At the PET-OMAD-S (machine-learned potential) level, tetragonal MgCdSeS (space group I4_1md) shows a bulk modulus of 71 GPa.
At the PET-OMat-S (machine-learned potential) level, orthorhombic Y2PdAg (space group Amm2) shows a bulk modulus of 73 GPa.
According to AM05, tetragonal Mg2SiGeBi4 (space group I-4) has a bulk modulus of 36 GPa.
At the DFT-PBEsol level, rhombohedral Na2SiTeO6 (space group R3) shows a bulk modulus of 93 GPa.
At the DFT-PBEsol level, monoclinic Ba2Bi2O2TeS2 (space group C2/m) shows a bulk modulus of 29 GPa.
At the SevenNet-l3i5+D3(BJ) (machine-learned potential) level, monoclinic InSeI (space group C2/m) (remark: doubtful: it relaxed to a cell whose proportions differ from the given one's by over 8%) shows a bulk modulus of 18 GPa.
At the PBEsol+D3 level, ZnSb2Se (space group R3m) shows a bulk modulus of 48 GPa.
According to DFT-PBEsol, orthorhombic Rb2AuI (space group Cmcm) has a bulk modulus of 11 GPa.
At the DFT-PBEsol level, monoclinic Lu2ScZrP4 (space group P2/m) shows a bulk modulus of 111 GPa.
According to DFT-PBEsol, Rb2PdClF2Br (space group Amm2) has a bulk modulus of 17 GPa.
According to MACE-MPA-0 (machine-learned potential), orthorhombic Sr2Mg2HfScPt4 (space group C222) has a bulk modulus of 69 GPa.
According to DFT-PBEsol, cubic Ba2ZrMnO6 (space group Fm-3m) (remark: not the ground state) has a bulk modulus of 174 GPa.
At the optB88-vdW level, LiHg2TlSe4 (space group I-42m) shows a bulk modulus of 35 GPa.
According to HSE06+D3(BJ), rhombohedral Na2PtBr6 (space group R-3) has a bulk modulus of 19 GPa.
According to DFT (r2SCAN), half-Heusler TiPdSn has a bulk modulus of 131 GPa.
At the DFT-PBEsol level, rhombohedral SrMgSeTe (space group R3m) shows a bulk modulus of 47 GPa.